DFT results

monoclinic SrCa5O6 [C2/m, #12], calcium-site bismuth (site 1 of 3), substituted fraction x = 1/15; MS1; net spin magnetization integrated over the cell 1 μ_B; largest atomic spin magnetic moment 0.297 μ_B
Ca4Al6O13 [I-43m], Fe substituting for Al, 1 in 12; DFT (r2SCAN); net spin magnetization integrated over the cell 5 μ_B; largest atomic spin magnetic moment 3.862 μ_B
Cs2BrClF2 [I4mm], neutral Cs vacancy (site 1 of 2), 30-atom cell; r²SCAN+D3(BJ)-ATM; net spin magnetization integrated over the cell 1 μ_B; largest atomic spin magnetic moment 0.080 μ_B
chalcopyrite AgInTe2, silver-site gadolinium, substituted fraction x = 1/8; r²SCANh; net spin magnetization integrated over the cell 7 μ_B; largest atomic spin magnetic moment 7.139 μ_B
rhombohedral Ga4BAs3Sb2 [R3m, #160], neutral hydrogen interstitial, 40 atoms per supercell; DFT (PBEsol) (remark: doubtful); net spin magnetization integrated over the cell 0.185 μ_B; largest atomic spin magnetic moment 0.032 μ_B
rhombohedral BaReF6 [R-3m, #166], rhenium-site manganese, substituted fraction x = 1/8; DFT (r2SCAN); net spin magnetization integrated over the cell 24 μ_B; largest atomic spin magnetic moment 2.583 μ_B
trigonal Ge3Si [P3m1, #156], silicon-site arsenic (site 1 of 4), substituted fraction x = 1/12; DFT (LDA) (remark: doubtful); net spin magnetization integrated over the cell 0.245 μ_B; largest atomic spin magnetic moment 0.044 μ_B
orthorhombic Sc2GaAl2N5 [Imm2, #44], neutral gallium vacancy, 50 atoms per supercell; DFT (r2SCAN); net spin magnetization integrated over the cell 3 μ_B; largest atomic spin magnetic moment 0.642 μ_B
Ba3NiN2O [P4/mmm], neutral Ba interstitial, 28-atom cell; GAM; net spin magnetization integrated over the cell 6.001 μ_B; largest atomic spin magnetic moment 0.875 μ_B
WO3 [P4/nmm], La substituting for W, 1 in 8; optB86b-vdW; net spin magnetization integrated over the cell 2.993 μ_B; largest atomic spin magnetic moment 0.800 μ_B
monoclinic CdHg2Zn2Se5 [Cm, #8], zinc-site manganese (site 1 of 2), substituted fraction x = 1/6; r²SCAN+rVV10; net spin magnetization integrated over the cell 5 μ_B; largest atomic spin magnetic moment 4.440 μ_B
GaAlSb2 [I-42d], Ti substituting for Al, 1 in 10; DFT (PBEsol); net spin magnetization integrated over the cell 1 μ_B; largest atomic spin magnetic moment 0.804 μ_B
orthorhombic AgC4N3 [Ima2, #46], silver-site lead, substituted fraction x = 1/4; rVV10; net spin magnetization integrated over the cell 1 μ_B; largest atomic spin magnetic moment 0.177 μ_B
monoclinic Mg2CdZn2O5 [C2, #5], neutral zinc vacancy, 30 atoms per supercell; DFT (LDA); net spin magnetization integrated over the cell 1.999 μ_B; largest atomic spin magnetic moment 0.268 μ_B
trigonal InGa3P3Sb [P3m1, #156], gallium-site magnesium (next to 1 P and 3 Sb), substituted fraction x = 1/12; DFT (PBEsol) (remark: doubtful: the moment doesn't fit the electron count, so bands are partly filled on this k-mesh); net spin magnetization integrated over the cell 0.655 μ_B; largest atomic spin magnetic moment 0.083 μ_B
rhombohedral Mg2GaBiO6 [R3, #146], neutral bismuth vacancy, 40 atoms per supercell; rMS-RPBEl; net spin magnetization integrated over the cell 5.001 μ_B; largest atomic spin magnetic moment 0.637 μ_B